Calculated properties

CoRbH4 (C2/m) / DFT (r2SCAN) / mh* (∥ c): 0.60 m_e / hole effective mass along [010]: 15 m_e / mh* (⊥ bc plane): 27 m_e